DFT results

* CaRhBi2 (P4/nmm): r2SCAN+rVV10 site-resolved magnetic moment (Rh) 0.33 μB
* PbHgF$_{4}$ (I4/mcm): r2SCAN shifted to the HSE06 gap refractive index at 589 nm (E ⊥ c) 1.84, real part of the refractive index for E ∥ c at 589 nm 1.87
* LaNi$_{2}$B$_{2}$C (I4/mmm): r2SCAN meta-GGA Im ε$_{inter}$ at ħω = 3 eV 9.0, Im ε$_{inter}$ at ħω = 5 eV 5.9
* O3-NaVS2 (R-3m): r2SCAN meta-GGA ρ 3.17 g/cm³
* AgCdPuO$_{5}$ (C2/c): r2SCAN+U magnetic moment 0.00 μB/atom
* Zr$_{2}$Rh$_{4}$Pd$_{2}$B (I4/mmm): r2SCAN meta-GGA minimum Rh–B interatomic distance 2.06 Å, minimum Pd–B interatomic distance 2.08 Å, minimum Zr–Rh interatomic distance 2.84 Å
* LaAuZn (P-6m2): r2SCAN meta-GGA Re ε$_{r}$ at 633 nm wavelength -11, imaginary relative permittivity (2nk) at 633 nm 12
* BaY2Te4 (Cmcm): r2SCAN+rVV10 minimum Y–Te interatomic distance 2.98 Å, minimum Ba–Te interatomic distance 3.39 Å
* Mn$_{4}$P$_{6}$ON$_{12}$ (I-43m): r2SCAN meta-GGA logarithmic volume derivative of the magnetic moment 0.14, bulk modulus 158 GPa
* Ba(N$_{3}$)Cl (P2$_{1}$/m): r2SCAN meta-GGA rate of change of the band gap with pressure -14.9 meV/GPa, calculated volumetric deformation potential of the energy gap 0.56 eV, calculated change in the smallest direct energy gap per unit volumetric strain -0.02 eV, bulk modulus 37.5 GPa
* Rh$_{2}$NiSb (Pmmn): r2SCAN meta-GGA Bader partial charge averaged over Rh sites -0.42 e, Bader partial charge averaged over Ni sites 0.21 e, Bader partial charge averaged over Sb sites 0.62 e
* Cr$_{2}$Ti$_{2}$O$_{7}$ (C2/m): r2SCAN+U m$_{e}$* 2.20 m₀
* Y$_{3}$IrAg$_{2}$ (Cmmm): r2SCAN meta-GGA (remark: metallic, and in good metals electrons carry most of the heat) ratio of bulk to shear moduli (K/G) 2.69, longitudinal speed of sound 3.96 km s⁻¹, shear-wave speed c$_{s}$ 1.97 km s⁻¹, Debye sound velocity v$_{D}$ 2.21 km s⁻¹, Debye temperature 234 K, κ$_{L}$,min 0.55 W/m·K
* Mo$_{4}$Rh$_{2}$Ir$_{3}$ (C2/m): r2SCAN meta-GGA Im ε$_{inter}$ at ħω = 3 eV 29, Im ε$_{inter}$ at ħω = 5 eV 11
* C$_{18}$H$_{12}$O$_{14}$Y$_{2}$ (P-1): r2SCAN+rVV10 minimum H–O interatomic distance 0.98 Å, minimum H–C interatomic distance 1.08 Å, minimum C–O interatomic distance 1.25 Å, distance between nearest carbon atoms 1.38 Å, minimum Y–O interatomic distance 2.24 Å
* CdIn$_{2}$NpCl$_{8}$ (P2/m): r2SCAN+U calculated energy gap 1.11 eV